CH3NH2(ads) → CH2NH2(ads) + H(ads) on the Mo(111) surface by harmonic transition-state theory on r²SCAN+rVV10//rev-vdW-DF2 (remark: the same calculation in rev-vdW-DF2 missed its lab check on barriers) -> log10 of the forward rate constant in s⁻¹ (200 °C) 5.5, log10 of the forward rate constant in s⁻¹ (300 °C) 6.7, log10 of the forward rate constant in s⁻¹ (400 °C) 7.6, log10 of the backward rate constant in s⁻¹ (300 °C, per site at unit coverages) 2.6, log10 of the reaction probability per collision from the gas (300 °C) 0.0
the reaction Ru(cyclo[C(CH2CH2)CHCHCHCHCH])(CH2CHCHCH2)* → Ru(CH2CHCHCH2)* + cyclo[C(CH2CH2)CHCHCHCHCH]* on Ru(10-15) by harmonic transition-state theory on RPBE//rev-vdW-DF2 (remark: a bond is so stretched that an adsorbate may be little more than its pieces; the barrier may be too low, as DFT didn't follow the whole path) -> log10 of the forward rate constant in s⁻¹ (200 °C) 9.0, log10 of the forward rate constant in s⁻¹ (300 °C) 9.6, log10 of the forward rate constant in s⁻¹ (400 °C) 10.1